wurtzite InN (P63mc), In-site vanadium, defect charge of +2 by r2SCAN => on-site force constant of V along the softest direction 28.8 eV/Å², V self-force constant in the principal direction of intermediate stiffness 29.3 eV/Å², V self-force constant along the stiffest principal axis 29.3 eV/Å²